{"formula": "(011̄2) SrRuO₃ surface", "sg": "R3̄c, rhombohedral", "case": "SrO-terminated, with O beneath and, on the other side, O-terminated, with Ru beneath", "xc": "r2SCAN meta-GGA", "surface energy averaged over both terminations [J m⁻²]": 1.32, "half the trace of the mean surface stress tensor (tensile positive) [N/m]": 2.3}